Computed values

PdCu2 (P-3m1, No. 164) | PBEsol | mean Fermi velocity 7.224 10⁵ m/s | Drude plasma energy (mean over directions) 6.996 eV | Drude plasma energy (in the basal plane) 7.259 eV | Drude plasma energy (along c) 6.437 eV | resistivity times mean free path, ρλ (mean over directions) 7.901 10⁻¹⁶ Ω m² | resistivity times mean free path, ρλ (in the basal plane) 7.018 10⁻¹⁶ Ω m²
ZrN (zirconium mononitride) (P6_3/mmc, No. 194) | PBEsol (remark: doubtful) | mean Fermi velocity 4.810 10⁵ m/s
simple cubic arsenic | WC (remark: doubtful) | mean Fermi velocity 16.64 10⁵ m/s
Ag2InSn (Cmmm, No. 65), -1% biaxial strain in the (010) plane | r²SCAN | mean Fermi velocity 11.96 10⁵ m/s | energy relative to the unstrained cell 1.544 meV/atom | mean in-plane stress, positive in tension -1.196 GPa